DFT results

Task: estimate the DFT-r2SCAN result for CuAl<sub>2</sub> (space group I4<sub>1</sub>/amd).
Answer: bandwidth of hyperbolic dispersion 0.00 eV and mean imaginary part of the interband dielectric function from 800 to 2500 nm 53

Task: estimate the DFT-r2SCAN result for AuIn3Sn (space group C2/m).
Answer: bandwidth of hyperbolic dispersion 0.00 eV and mean imaginary part of the interband dielectric function from 800 to 2500 nm 77

Task: estimate the DFT-r2SCAN result for Ba<sub>3</sub>Pd<sub>2</sub>Pt<sub>7</sub> (space group R-3m).
Answer: bandwidth of hyperbolic dispersion 0.00 eV and mean imaginary part of the interband dielectric function from 800 to 2500 nm 34

Task: estimate the DFT-r2SCAN result for ZrFe<sub>5</sub>B<sub>2</sub> (space group Immm).
Answer: bandwidth of hyperbolic dispersion 0.00 eV and mean imaginary part of the interband dielectric function from 800 to 2500 nm 45

Task: estimate the DFT-r2SCAN result for YScCTe (space group P-3m1).
Answer: bandwidth of hyperbolic dispersion 0.06 eV and mean imaginary part of the interband dielectric function from 800 to 2500 nm 5.6

Task: estimate the DFT-r2SCAN result for Sr<sub>2</sub>AgAu (space group P2<sub>1</sub>/m).
Answer: bandwidth of hyperbolic dispersion 0.00 eV and mean imaginary part of the interband dielectric function from 800 to 2500 nm 24

Q: What does DFT-r2SCAN give for Sr3Ag2In9 (space group Immm)?
A: The bandwidth of hyperbolic dispersion is 0.00 eV and the mean imaginary part of the interband dielectric function from 800 to 2500 nm is 44.

Task: estimate the DFT-r2SCAN result for SrNi<sub>6</sub>Ge<sub>4</sub> (space group P-6m2).
Answer: bandwidth of hyperbolic dispersion 0.00 eV and mean imaginary part of the interband dielectric function from 800 to 2500 nm 38

Task: estimate the DFT-r2SCAN result for MgAgIn2 (space group I4/mmm).
Answer: bandwidth of hyperbolic dispersion 0.00 eV and mean imaginary part of the interband dielectric function from 800 to 2500 nm 65

Task: estimate the DFT-r2SCAN result for Ca<sub>2</sub>Pd<sub>3</sub>P (space group R-3m).
Answer: bandwidth of hyperbolic dispersion 0.00 eV and mean imaginary part of the interband dielectric function from 800 to 2500 nm 36

Q: What does DFT-r2SCAN give for CaIn<sub>2</sub>GaSn (space group Cmcm)?
A: The bandwidth of hyperbolic dispersion is 0.00 eV and the mean imaginary part of the interband dielectric function from 800 to 2500 nm is 81.

Q: What does DFT-r2SCAN give for La<sub>3</sub>Ir<sub>2</sub>In<sub>3</sub> (space group P-62m)?
A: The bandwidth of hyperbolic dispersion is 0.00 eV and the mean imaginary part of the interband dielectric function from 800 to 2500 nm is 44.